First-principles data

crystal, space group, functional, heat of formation [eV atom⁻¹]
ScSn2BiO6, P4/mmm, MACE-MPA-0 (machine-learned potential), -1.61
AgSi₃, P6₃/mmc, PBEsol, 0.46